- Mg4CuO5 (space group I4/mmm), Au substituting for Cu, 1 in 5: PBEsol+DMFT maximum PM-phase persistent d-shell moment 0.909 μ_B, largest instantaneous d-electron local moment 0.979 μ_B
- Rh₂In₂Sn (101̄0) surface (space group P3̄m1, No. 164), 7.7 Å film: r²SCAN mean density of states in a window of roughly ±0.2 eV centred on EF 0.509 states/eV per atom
- PtPd₃ (112̄0) surface (space group P6̄m2, No. 187), 6.8 Å film: HSEsol (remark: doubtful: it includes the strain energy of another functional's geometry) E_surf 1.85 J/m²
- Pb₄SnS₄Se (010) surface (space group Cm, No. 8), 8.4 Å film: GGA-PBEsol E_surf 0.33 J/m²
- B2 CoGa (space group Pm-3m), Cd substituting for Ga, 1 in 16: r²SCAN mean density of states in a window of roughly ±0.4 eV centred on EF 0.530 states/eV per atom
- delta-Cr (111) surface, 5.5 Å film: r²SCAN mean density of states in a window of roughly ±0.2 eV centred on EF 0.978 states/eV per atom
- TaNiAl2, (110) film, about 8 Å thick (on the ordered crystal's own axes), with Ge for the outermost Al: optB88-vdW (remark: doubtful) mean density of states in a window of roughly ±0.2 eV centred on EF 0.366 states/eV per atom
- Ag12AlGa5 (space group P-62m): PET-OMat-S (machine-learned potential) Debye temperature (elastic) 232.6 K
- In₂PAs (100) surface (space group Pmn2₁, No. 31), 10.6 Å film: HSE06 electron affinity χ 3.89 eV
- Y₂Sc₄P₂As₃Sb (space group Cm, No. 8): PET-OMat-S (machine-learned potential) VRH shear modulus G 46.36 GPa, E_VRH 116.0 GPa, maximum zone-centre vibrational frequency of the computational cell 291.2 cm^-1, E_mix (ref. Sc₆P₂As₃Sb and Y₆P₂As₃Sb, both C2/m) 25.03 meV per atom, νH 0.251, polycrystalline longitudinal elastic wave velocity vl 5.411 km s⁻¹
- Zr3VIn2C2 (space group P3m1), P substituting for C (next to 3 V and 3 Zr), 1 in 8: HSE06 (remark: doubtful: the cells may be in different spin or electronic states, so their differences needn't come from the stated change) mean density of states in a window of roughly ±0.4 eV centred on EF 0.298 states/eV per atom, total spin magnetic moment of the cell 2.535 μ_B
- UCoGa₅ (space group P4/mmm, No. 123), neutral Ga vacancy (12-fold site), 28-atom cell: mBEEF mean density of states in a window of roughly ±0.4 eV centred on EF 0.974 states/eV per atom, DOS spin polarization near EF 48.77 %, total spin magnetic moment of the cell 6.514 μ_B, maximum spin magnetic moment on a single atom 1.789 μ_B
- Ti₂Bi (100) surface (space group I4/mmm, No. 139), 10.2 Å film: BEEF-vdW (remark: doubtful: it includes the strain energy of another functional's geometry) E_surf 1.31 J/m²
- YPo (space group Fm3̄m, No. 225): r²SCAN+SOC mean density of states in a window of roughly ±0.4 eV centred on EF 0.633 states/eV per atom
- AgCu₅ (010) surface (space group Amm2, No. 38), 6.6 Å film: GGA-PBEsol E_vac − EF 4.43 eV
- K2NiF4-type Ca₂SiO₄ (100) surface (space group I4/mmm, No. 139), 3.6 Å film: SG4 E_surf 0.99 J/m²
- Sb₅Se₅S₂ (100) surface (space group C2/m, No. 12), 6.6 Å film: PET-OMat-S (machine-learned potential) E_surf 0.27 J/m²
- YCuBi₂ (101) surface (space group P4/nmm, No. 129), 8.1 Å film: mBEEF E_vac − EF 4.14 eV
- Na₂Nb₂Se₃S (space group P3m1, No. 156), neutral S self-interstitial, 32-atom cell, from the pure elements: SevenNet-l3i5 (machine-learned potential) formation enthalpy 1.04 eV
- Pt₅Ag (space group Cmmm, No. 65): BEEF-vdW mean density of states in a window of roughly ±0.2 eV centred on EF 1.121 states/eV per atom
- Cu2HfSe2Te (space group C2/m): r²SCAN CBM effective mass 0.74 m0
- CaPdIn₂ (001) surface (space group Cmcm, No. 63), 3.9 Å film: r²SCAN+SOC mean density of states in a window of roughly ±0.2 eV centred on EF 1.093 states/eV per atom
- NiV₂Se₆ (space group C2/m, No. 12): LDA mean density of states in a window of roughly ±0.4 eV centred on EF 0.364 states/eV per atom
- YSAG (Y₃Sc₂Al₃O₁₂), neutral Sc antisite on the Al site, 80-atom cell: r²SCAN+D3(BJ) calculated largest Eg near the Fermi energy 5.119 eV, calculated HOMO-LUMO energy gap ΔEHL 5.119 eV [experiment: undoped Y3Sc2Al3O12 (garnet, Ia-3d): band gap = 6.0 eV (298 K)]
- Ca₆RuO₈ (space group Fm3̄m, No. 225), Ir on the Ru site, 1 in 4: r²SCAN mean density of states in a window of roughly ±0.4 eV centred on EF 0.217 states/eV per atom, DOS spin polarization near EF -73.58 %, total spin magnetic moment of the cell 7 μ_B, maximum spin magnetic moment on a single atom 1.492 μ_B
- InGaP₂ (space group R3m, No. 160), neutral In antisite on the Ga site (site 2 of 4), 48-atom cell, from the pure elements: r²SCAN formation enthalpy 0.16 eV
- Sc₂AlNbO₇ (010) surface (space group Cm, No. 8), 13.3 Å film: r²SCAN calculated energy gap 4.17 eV
- Cu₂InAlTe₄ (space group I4̄2m, No. 121), Ag on the Cu site, 25% Ag: DD-r²SCANH (remark: doubtful: differences from other cells or methods may come from unequal k-meshes, smearings or other settings) calculated largest Eg near the Fermi energy 1.128 eV, calculated HOMO-LUMO energy gap ΔEHL 1.128 eV
- Y2ScZr3N6 (space group C2/m): HISS+SOC mean density of states in a window of roughly ±0.4 eV centred on EF 0.210 states/eV per atom
- V₃Fe (space group Pm3̄n, No. 223), Cr on the Fe site, 1 in 8: r²SCAN energy of substitution 0.59 eV
- K₆MnTe₄ (space group P6₃mc, No. 186): SOGGA maximum spin magnetic moment on a single atom 4.208 μ_B
- NiBi₄ (100) surface (space group P4/nbm, No. 125), 13.0 Å film: LDA (remark: doubtful) mean density of states in a window of roughly ±0.2 eV centred on EF 0.558 states/eV per atom